Compound & System & Method & Remark & Result \\
\hline
Pca2_1 ZrO$_2$ (001) slab in vacuum (6 cation layers) & polar c direction, ε$_∥$ = -1.5% (biaxial), each 26 Å² cell carrying 1 extra OH⁻ on its positive surface and 1 extra H⁺ on its negative surface & LDA on r²SCAN+rVV10 geometries & not checked against measurements; rough, as the bare film leaves this phase & H$_2$O adsorption energy per pair of charges placed on the faces, relative to the clean slab (negative if exothermic) -1.833 eV \\
vacuum-separated Hf$_{0.5}$Zr$_{0.5}$O$_2$ (112) slab containing 8 cation planes and constructed from the tetragonal structure (space group P42/nmc) & 3.6 x 3.6 x 5.2 Å reference cell for hkl, interleaved Hf and Zr planes, top and bottom surfaces each with 1 HF adsorbed per 37 Å² cell & HSE06 on r²SCAN+rVV10 geometries & not checked against measurements; it may have no barrier to the lower form; rough, as the bare film leaves this phase; only metastable & binding energy per adsorbed HF relative to the pristine film (negative for favorable binding) -2.407 eV \\